Calculated properties

laitakarite (Bi$_{4}$Se$_{3}$) by LDA+U → calculated HOMO-LUMO gap 0.046 eV
SbGaSe$_{2}$Te, Br substituting for Se (2-fold site) in a sheet, site fraction 1/8 by HSE → calculated HOMO-LUMO gap 0.000 eV
ordered In$_{0.875}$Ga$_{0.125}$P$_{0.5}$As$_{0.5}$ (Pmm2, No. 25), Se substituting for As (next to 4 In), site fraction 1/8 by PBEsol+D3 → calculated HOMO-LUMO gap 0.000 eV
hexagonal CrSi$_{2}$, Bi substituting for Si, site fraction 1/18 by r²SCAN (remark: doubtful: the k-points may have missed a band edge, or a crossing of bands) → calculated HOMO-LUMO gap 0.022 eV